Relaxed structures from a DFT study of Cu on Al's site at the Al core of the 30° Shockley partial in AlP (F-43m)

They can include metastable forms and reference structures, such as a clean host or a free molecule. Learned potentials proposed many of the starting structures, and made any amorphous part.

The defect in the dipole's cell (Al287CuP288, charge +2), relaxed in r2SCAN:
576
Lattice="20.7067 -18.9869 0.9243 19.6401 18.9869 -0.847 0 0 15.4947" pbc="T T T"
P 12.065 9.073 -0.355
Al 14.316 9.861 -0.253
Al 27.743 9.871 -0.313
P 16.601 5.922 -0.191
Al 18.842 6.705 -0.156
Al 25.546 6.713 -0.199
P 18.814 9.075 -0.186
P 25.52 9.076 -0.225
Al 21.052 9.86 -0.178
P 14.338 12.242 -0.248
P 21.052 12.231 -0.16
Al 16.59 13.026 -0.176
Al 23.284 13.017 -0.185
P 21.165 2.754 -0.061
Al 23.386 3.548 -0.071
Al 16.671 3.555 -0.118
P 23.324 5.915 -0.15
P 16.649 15.402 -0.111
P 23.305 15.388 -0.122
Al 18.904 16.204 -0.079
Al 14.7 0.402 0.048
P 12.536 -0.445 0.128
P 19.07 -0.398 0.066
P 25.865 -0.395 0.146
Al 21.298 0.387 0.067
P 16.97 -3.551 0.197
P 23.723 -3.556 0.221
Al 19.199 -2.765 0.174
Al 28.091 0.446 0.234
Al 12.559 -2.818 0.269
Al 25.963 -2.77 0.28
P 28.291 -6.721 0.391
Al 10.361 -6.076 0.437
P 10.398 -3.752 0.444
P 30.553 -3.492 0.429
Al 30.532 -5.893 0.486
P 8.103 -6.763 0.558
Al 5.881 -2.798 0.667
Al 32.831 -2.715 0.705
P 5.927 -0.415 0.799
P 32.914 -0.352 0.882
Al 3.769 0.424 0.896
P 39.784 -0.406 0.979
Al 37.565 0.398 1.016
P 4.085 2.779 1.139
Al 6.363 3.545 1.214
P 6.418 5.916 1.321
Al 33.318 3.669 1.373
P 33.374 6.019 1.428
Al 8.68 6.673 1.503
P 9.251 -0.594 1.604
P 11.032 2.71 1.608
P 31.143 2.914 1.641
Al 28.879 6.784 1.61
P 28.87 9.134 1.614
Al 10.94 9.879 1.562
Al 13.272 3.542 1.73
P 13.216 5.913 1.655
P 26.673 5.941 1.733
Al 15.464 6.703 1.732
P 15.447 9.078 1.696
Al 17.692 9.862 1.748
Al 24.401 9.86 1.72
P 24.396 12.227 1.738
Cu 31.143 0.695 1.834
P 17.802 2.76 1.843
Al 26.713 3.576 1.815
P 19.968 5.916 1.791
Al 22.2 6.703 1.785
P 22.171 9.072 1.758
P 17.705 12.237 1.763
Al 19.947 13.026 1.785
Al 22.236 16.202 1.84
P 24.508 2.757 1.873
Al 20.035 3.547 1.864
P 19.997 15.4 1.851
P 15.733 -0.397 2.039
P 22.433 -0.409 2.015
Al 11.359 0.382 1.981
Al 17.956 0.396 2.003
Al 24.646 0.391 2.018
P 18.097 -16.217 2.076
Al 20.333 -15.415 2.053
P 20.394 -13.043 2.145
P 20.334 -3.557 2.119
Al 15.858 -2.765 2.137
Al 22.567 -2.776 2.136
Al 22.636 -12.256 2.162
Al 15.96 -12.209 2.197
P 22.658 -9.882 2.198
P 15.953 -9.848 2.233
Al 18.185 -9.072 2.194
Al 24.902 -9.101 2.249
P 18.158 -6.706 2.186
P 24.898 -6.724 2.232
Al 20.392 -5.926 2.177
P 13.639 -3.567 2.228
P 27.119 -3.557 2.239
P 29.241 -0.371 2.243
Al 13.68 -5.936 2.261
Al 27.142 -5.937 2.306
Al 9.225 -2.898 2.294
Al 29.363 -2.736 2.327
P 29.407 -9.923 2.391
Al 11.471 -9.094 2.366
P 11.458 -6.737 2.399
P 31.664 -6.715 2.442
Al 6.983 -5.982 2.508
Al 33.917 -5.937 2.597
P 6.998 -3.617 2.555
P 33.963 -3.553 2.641
Al 7.237 0.391 2.612
Al 36.231 -2.774 2.744
P 2.736 -0.408 2.841
Al 34.147 0.428 2.83
P 36.371 -0.396 2.9
Al 0.525 0.403 2.878
P 7.543 2.711 3.136
P 34.41 2.777 3.244
Al 32.242 6.768 3.381
Al 9.826 3.453 3.481
Al 29.995 3.723 3.504
P 9.819 5.848 3.468
P 29.992 6.057 3.539
P 12.066 9.071 3.52
Al 12.065 6.681 3.571
Al 14.314 9.866 3.619
Al 27.75 9.89 3.568
P 14.332 12.25 3.62
P 14.411 2.752 3.706
P 27.832 2.782 3.748
P 16.596 5.914 3.684
P 23.328 5.919 3.725
Al 18.838 6.702 3.719
Al 25.549 6.723 3.671
P 18.816 9.074 3.689
P 25.526 9.088 3.651
Al 21.055 9.863 3.697
P 21.064 12.237 3.714
Al 16.584 13.03 3.695
Al 23.3 13.029 3.689
P 21.167 2.755 3.814
Al 16.659 3.543 3.761
Al 23.385 3.551 3.799
P 16.633 15.408 3.756
P 23.353 15.406 3.751
Al 18.886 16.203 3.792
P 19.1 -0.403 3.939
Al 14.546 0.393 3.942
Al 21.315 0.39 3.942
P 21.431 -16.213 3.985
Al 16.992 -15.407 4.022
Al 23.68 -15.418 4.007
Al 19.21 -2.77 4.048
P 12.284 -0.409 4.047
P 25.717 -0.424 3.996
Al 27.889 0.406 3.984
P 17.047 -13.036 4.117
P 23.75 -13.047 4.102
Al 19.282 -12.245 4.089
P 19.293 -9.874 4.128
Al 21.532 -9.092 4.132
P 21.514 -6.72 4.122
Al 17.038 -5.927 4.125
P 16.986 -3.56 4.07
P 23.7 -3.572 4.094
Al 12.495 -2.773 4.148
Al 25.937 -2.789 4.138
Al 26 -12.267 4.173
P 26.031 -9.889 4.197
Al 14.832 -9.08 4.182
P 14.811 -6.718 4.182
Al 23.754 -5.944 4.154
P 12.605 -9.87 4.269
Al 28.281 -9.111 4.304
P 28.291 -6.721 4.263
Al 10.307 -5.912 4.321
P 10.259 -3.508 4.333
P 30.563 -3.516 4.287
P 8.096 -6.734 4.438
Al 30.537 -5.913 4.356
Al 5.956 -2.795 4.537
Al 32.834 -2.769 4.571
P 6.217 -0.419 4.628
Al 3.949 0.391 4.745
P 33.041 -0.384 4.791
Al 30.942 0.621 4.766
P 39.713 -0.405 4.85
Al 37.499 0.407 4.866
P 4.116 2.76 5.005
Al 6.382 3.534 5.071
Al 33.328 3.624 5.189
P 6.427 5.91 5.184
P 33.351 5.978 5.295
P 31.1 2.87 5.395
Al 8.684 6.673 5.37
Al 10.942 9.877 5.436
P 10.988 2.681 5.509
P 13.206 5.896 5.533
Al 28.875 6.778 5.491
P 28.87 9.129 5.495
Al 13.25 3.518 5.614
P 26.668 5.943 5.608
Al 15.456 6.696 5.605
P 15.442 9.074 5.567
P 22.17 9.07 5.632
Al 17.689 9.862 5.619
Al 24.4 9.856 5.596
P 17.703 12.239 5.632
P 24.391 12.222 5.617
P 17.807 2.759 5.715
P 24.503 2.756 5.75
Al 20.038 3.547 5.738
Al 26.704 3.579 5.664
P 19.97 5.915 5.664
Al 22.201 6.702 5.659
Al 19.947 13.028 5.653
P 19.997 15.403 5.714
Al 22.237 16.208 5.698
Al 17.964 0.394 5.849
P 18.077 -16.214 5.947
Al 20.318 -15.413 5.927
P 15.748 -0.404 5.851
P 22.419 -0.412 5.911
P 29.149 -0.374 5.915
Al 24.627 0.392 5.917
P 20.387 -13.043 6.018
Al 22.629 -12.251 6.036
P 20.33 -3.562 6
Al 15.857 -2.771 5.994
Al 22.562 -2.781 6.014
Al 15.944 -12.23 6.065
P 15.942 -9.866 6.111
P 22.655 -9.879 6.072
Al 18.177 -9.082 6.07
Al 24.901 -9.1 6.124
P 18.152 -6.714 6.066
P 24.897 -6.723 6.104
Al 13.682 -5.944 6.118
Al 20.387 -5.932 6.054
P 13.64 -3.577 6.06
P 27.112 -3.558 6.103
Al 29.353 -2.751 6.148
Al 11.242 0.372 6.067
Al 11.47 -9.102 6.205
P 11.459 -6.746 6.205
Al 27.142 -5.941 6.177
P 29.409 -9.923 6.262
P 31.666 -6.716 6.319
Al 6.978 -5.992 6.399
Al 9.198 -2.894 6.397
Al 33.92 -5.942 6.474
P 6.976 -3.632 6.47
P 33.963 -3.551 6.526
Al 36.235 -2.779 6.622
P 2.747 -0.399 6.644
Al 0.526 0.403 6.702
Al 7.118 0.413 6.699
P 36.371 -0.397 6.793
Al 34.174 0.457 6.782
P 7.505 2.748 7.032
P 9.208 -0.585 7.076
P 34.381 2.799 7.119
P 9.812 5.863 7.343
Al 32.242 6.769 7.251
Al 9.803 3.473 7.369
Al 29.992 3.626 7.369
P 30.015 5.978 7.394
Al 12.062 6.685 7.445
P 12.066 9.074 7.394
Al 27.744 9.867 7.448
P 25.519 9.075 7.528
Al 14.316 9.865 7.492
P 14.336 12.25 7.496
P 14.436 2.755 7.577
P 27.822 2.787 7.614
Al 16.672 3.555 7.632
P 16.602 5.922 7.556
P 23.323 5.914 7.603
Al 18.842 6.705 7.592
Al 25.544 6.712 7.55
P 18.814 9.075 7.561
Al 21.051 9.86 7.57
P 21.051 12.231 7.586
Al 16.589 13.03 7.568
Al 23.284 13.017 7.563
P 16.644 15.41 7.63
P 23.304 15.388 7.625
P 21.164 2.752 7.692
Al 23.384 3.548 7.679
Al 18.901 16.207 7.665
P 21.431 -16.214 7.849
P 19.066 -0.401 7.822
Al 14.701 0.401 7.798
Al 21.292 0.386 7.829
Al 27.987 0.442 7.815
Al 16.985 -15.405 7.895
Al 23.685 -15.42 7.867
P 16.967 -3.556 7.946
Al 19.196 -2.769 7.924
P 12.537 -0.446 7.878
P 25.801 -0.413 7.857
P 17.04 -13.036 7.99
P 23.751 -13.048 7.966
Al 26.005 -12.276 8.041
Al 19.279 -12.246 7.962
P 19.293 -9.876 8.001
Al 21.532 -9.091 8.007
P 21.519 -6.719 7.996
Al 17.026 -5.925 8
Al 23.759 -5.94 8.028
P 23.712 -3.566 7.967
Al 12.559 -2.819 8.018
Al 25.951 -2.785 8.011
P 12.585 -9.858 8.141
P 26.033 -9.895 8.069
Al 14.821 -9.08 8.055
P 14.793 -6.713 8.058
P 28.291 -6.72 8.136
P 30.549 -3.492 8.145
Al 28.283 -9.113 8.177
Al 10.361 -6.078 8.188
Al 30.534 -5.904 8.225
P 10.398 -3.754 8.194
P 8.104 -6.766 8.315
Al 5.88 -2.797 8.415
Al 32.831 -2.791 8.466
P 5.925 -0.414 8.544
Al 3.767 0.425 8.638
P 33.073 -0.401 8.723
P 39.76 -0.4 8.718
Al 37.538 0.406 8.745
P 4.085 2.779 8.885
Al 6.363 3.545 8.96
Al 33.358 3.649 9.097
P 6.418 5.917 9.069
P 33.357 5.994 9.17
Al 31.101 0.631 9.258
P 31.119 2.92 9.332
Al 8.68 6.674 9.251
Al 10.94 9.881 9.31
P 9.25 -0.594 9.352
P 11.031 2.711 9.356
P 13.216 5.913 9.404
Al 28.896 6.737 9.358
P 15.446 9.079 9.441
P 28.88 9.096 9.364
Al 13.272 3.542 9.478
P 19.968 5.915 9.54
P 26.678 5.933 9.482
Al 15.463 6.704 9.478
Al 22.2 6.703 9.537
P 22.17 9.071 9.507
Al 17.691 9.863 9.493
Al 24.4 9.859 9.471
P 17.704 12.239 9.507
P 24.395 12.226 9.486
Al 19.946 13.027 9.53
P 17.804 2.759 9.593
P 24.516 2.751 9.624
Al 20.038 3.547 9.616
Al 26.714 3.573 9.56
P 19.995 15.402 9.594
Al 22.235 16.204 9.585
Al 11.358 0.382 9.729
P 18.075 -16.213 9.817
Al 20.321 -15.415 9.796
P 15.734 -0.399 9.79
P 22.453 -0.408 9.773
P 29.127 -0.395 9.821
Al 17.957 0.395 9.758
Al 24.672 0.388 9.781
P 20.388 -13.044 9.89
Al 22.633 -12.257 9.908
Al 15.953 -12.223 9.942
P 22.656 -9.882 9.945
Al 18.18 -9.079 9.941
P 18.156 -6.711 9.933
Al 20.391 -5.928 9.925
P 20.336 -3.558 9.868
Al 15.857 -2.768 9.886
Al 22.57 -2.778 9.886
P 15.945 -9.861 9.98
Al 24.902 -9.102 9.996
P 24.898 -6.723 9.978
Al 13.679 -5.942 10.009
P 13.639 -3.572 9.976
P 27.115 -3.558 9.981
Al 9.223 -2.898 10.042
Al 29.363 -2.78 10.044
P 29.407 -9.921 10.138
Al 11.472 -9.108 10.112
P 11.457 -6.749 10.147
Al 27.143 -5.942 10.053
P 31.663 -6.708 10.19
Al 6.981 -5.981 10.258
P 6.996 -3.616 10.304
Al 33.922 -5.95 10.353
P 33.968 -3.562 10.411
Al 7.235 0.392 10.357
Al 36.242 -2.787 10.499
P 2.734 -0.406 10.582
Al 0.524 0.405 10.614
P 36.413 -0.406 10.672
Al 34.234 0.458 10.704
P 7.542 2.712 10.883
P 34.398 2.806 11.016
Al 32.254 6.751 11.142
Al 9.825 3.454 11.228
P 9.818 5.849 11.215
Al 30.001 3.636 11.33
P 30.021 5.981 11.288
Al 12.063 6.683 11.318
P 12.064 9.073 11.268
Al 27.755 9.878 11.309
P 16.595 5.915 11.431
Al 25.554 6.715 11.425
P 18.814 9.076 11.435
P 25.528 9.081 11.398
Al 14.315 9.86 11.367
Al 21.052 9.864 11.443
P 14.335 12.241 11.373
Al 16.587 13.023 11.444
Al 23.298 13.031 11.435
P 14.41 2.751 11.454
P 27.834 2.779 11.507
Al 16.658 3.544 11.508
P 23.332 5.916 11.474
Al 18.837 6.703 11.466
P 21.062 12.239 11.46
P 16.64 15.4 11.508
P 23.351 15.408 11.497
Al 18.892 16.201 11.541
P 21.177 2.755 11.564
Al 23.398 3.548 11.555
P 21.425 -16.211 11.727
P 19.114 -0.401 11.69
P 25.814 -0.412 11.747
Al 14.544 0.392 11.689
Al 21.335 0.39 11.7
Al 17 -15.398 11.777
Al 23.678 -15.417 11.751
P 23.749 -13.045 11.847
Al 19.283 -12.242 11.837
P 16.988 -3.561 11.818
P 23.715 -3.563 11.841
Al 19.214 -2.769 11.797
P 12.282 -0.411 11.794
Al 28.004 0.437 11.761
P 17.044 -13.03 11.867
Al 26 -12.265 11.92
P 19.294 -9.871 11.875
P 26.032 -9.887 11.945
Al 14.832 -9.086 11.931
Al 21.534 -9.088 11.879
P 14.811 -6.723 11.929
P 21.519 -6.715 11.869
Al 17.039 -5.929 11.873
Al 23.76 -5.938 11.903
Al 12.494 -2.775 11.895
Al 25.955 -2.785 11.895
P 12.605 -9.886 12.017
P 28.293 -6.715 12.012
P 30.558 -3.489 12.037
Al 28.283 -9.107 12.053
Al 10.307 -5.917 12.066
Al 30.538 -5.901 12.105
P 10.258 -3.511 12.079
P 8.098 -6.744 12.181
Al 5.954 -2.793 12.283
Al 32.845 -2.783 12.355
P 6.215 -0.417 12.374
Al 3.948 0.393 12.488
P 33.097 -0.397 12.61
P 39.742 -0.409 12.598
Al 37.542 0.411 12.633
P 4.114 2.761 12.749
Al 6.381 3.534 12.817
P 6.426 5.911 12.93
Al 33.369 3.645 13.013
P 33.365 5.995 13.064
Al 8.684 6.674 13.117
Al 28.889 6.759 13.237
P 28.876 9.114 13.23
Al 10.939 9.884 13.184
P 10.987 2.68 13.256
P 31.14 2.911 13.267
P 13.204 5.895 13.28
P 15.443 9.071 13.316
Al 24.4 9.856 13.34
Al 13.248 3.518 13.361
P 19.969 5.916 13.41
P 26.68 5.932 13.358
Al 15.455 6.694 13.352
Al 22.201 6.703 13.405
P 22.17 9.07 13.377
Al 17.689 9.859 13.367
P 17.705 12.235 13.381
P 24.391 12.222 13.362
Al 19.947 13.026 13.402
Al 22.239 16.208 13.446
Al 31.207 0.615 13.457
P 17.808 2.76 13.46
P 24.524 2.752 13.502
Al 20.039 3.548 13.483
Al 26.727 3.568 13.457
P 19.999 15.401 13.463
P 15.748 -0.404 13.597
Al 17.965 0.395 13.593
P 18.081 -16.208 13.698
Al 20.323 -15.41 13.674
P 20.341 -3.555 13.747
Al 15.858 -2.771 13.741
P 22.468 -0.404 13.659
Al 24.696 0.39 13.681
P 20.39 -13.039 13.765
Al 15.957 -12.22 13.825
Al 22.632 -12.248 13.783
P 22.657 -9.876 13.819
Al 18.183 -9.076 13.819
P 18.158 -6.707 13.813
Al 20.394 -5.926 13.802
P 13.64 -3.577 13.806
Al 22.575 -2.774 13.765
P 29.156 -0.389 13.751
Al 11.24 0.372 13.813
P 15.948 -9.857 13.862
Al 24.903 -9.097 13.872
P 11.459 -6.748 13.949
P 24.899 -6.72 13.853
Al 13.683 -5.944 13.864
Al 27.144 -5.937 13.93
P 27.118 -3.554 13.86
Al 29.367 -2.774 13.944
P 29.408 -9.922 14.009
Al 11.472 -9.104 13.952
P 31.661 -6.708 14.068
Al 6.978 -5.992 14.14
Al 9.197 -2.894 14.143
Al 33.922 -5.949 14.227
P 6.975 -3.632 14.214
P 33.971 -3.571 14.29
Al 36.242 -2.789 14.377
P 2.758 -0.4 14.393
Al 7.116 0.413 14.447
Al 0.54 0.404 14.456
P 36.444 -0.415 14.552
Al 34.258 0.42 14.63
P 9.206 -0.585 14.823
P 7.503 2.748 14.778
P 34.416 2.789 14.912
Al 32.245 6.79 15.02
Al 9.802 3.473 15.115
P 9.811 5.862 15.09
P 30.014 6.023 15.16
Al 12.061 6.685 15.192
P 14.435 2.756 15.323
Al 30.031 3.677 15.258
P 27.86 2.786 15.392
P 21.436 -16.213 15.595
Al 23.688 -15.419 15.614
Al 17 -15.4 15.661
P 17.053 -13.03 15.744
P 23.753 -13.048 15.713
Al 19.288 -12.241 15.713
P 19.299 -9.87 15.75
P 21.524 -6.713 15.744
Al 17.03 -5.92 15.747
Al 26.006 -12.275 15.788
P 26.033 -9.895 15.817
Al 14.826 -9.069 15.806
Al 21.538 -9.086 15.755
P 14.797 -6.704 15.805
Al 23.765 -5.932 15.777
P 12.589 -9.839 15.891
Al 28.282 -9.111 15.926
